At the DFT (r2SCAN) level, Li$_8$Sb$_2$Po in Immm shows an electron effective mass along a of 0.29 m0, a m$_e$*[001] of 0.37 m0 and an effective mass of electrons along the crystallographic b axis of 0.65 m0. According to DFT (r2SCAN), PbPtO₂ in Imma has an electron effective mass along a of 0.56 m0, a m$_e$*[001] of 0.71 m0 and an effective mass of electrons along the crystallographic b axis of 1.8 m0. At the r2SCAN+rVV10 level, ZnBeTe$_2$ in P$\bar{4}$m2 shows an electron mass m* in the basal (ab) plane of 0.41 m0 and a m$_e$*[001] of 0.23 m0. According to r2SCAN+rVV10, NaGaHfCl$_6$ in P$\bar{3}$1c has an electron mass m* in the basal (ab) plane of 1.3 m0 and a m$_e$*[001] of 1.0 m0. At the DFT (r2SCAN) level, BaZn(CO$_3$)$_2$ in R$\bar{3}$ shows an electron mass m* in the basal (ab) plane of 0.63 m0 and a m$_e$*[001] of 1.6 m0. At the r2SCAN+U level, LiMnCl$_3$ in R$\bar{3}$ shows an electron mass m* in the basal (ab) plane of 2.8 m0. According to DFT (r2SCAN), NaGaO$_2$ in Pna2$_1$ has an electron effective mass along a of 0.36 m0, a m$_e$*[001] of 0.38 m0 and an effective mass of electrons along the crystallographic b axis of 0.39 m0. According to DFT (r2SCAN), BaB$_2$O$_4$ in Imma has an effective mass of electrons along the crystallographic b axis of 0.96 m0, an electron effective mass along a of 1.3 m0 and a m$_e$*[001] of 2.5 m0. At the r2SCAN+rVV10 level, C18H17ClFNOS in P21 shows a conduction-band effective mass along the [101] axis of 3.6 m0 and an effective mass of electrons along the crystallographic b axis of 7.0 m0. According to r2SCAN+rVV10, BaPtCl$_4$ in I$\bar{4}$m2 has an electron mass m* in the basal (ab) plane of 0.68 m0 and a m$_e$*[001] of 12 m0. According to r2SCAN+rVV10, C$_{16}$H$_{12}$N$_2$O$_5$ in P$\bar{1}$ has an electron effective mass at 14° from the a axis of 3.6 m0 and an effective electron mass along a direction 7° from [010] of 40 m0. At the DFT (r2SCAN) level, BaMg$_2$P$_2$ in I4/mmm shows an electron mass m* in the basal (ab) plane of 0.38 m0 and a m$_e$*[001] of 0.32 m0.